{"compound": "Hf3Al3C5", "space_group": "#194", "system": "r2SCAN-optimized geometry", "method": "r2SCAN+SOC + Boltzmann transport with a constant mean free path", "remark": "the same calculation in r2SCAN missed its lab check; so anisotropic that a polycrystal's value can lie far from the mean; numerically unsure, as it hardly conducts in one direction", "apparent Hall density at T = 295 K based on the magnitude of the average RH [×10²² cm⁻³]": 1.23}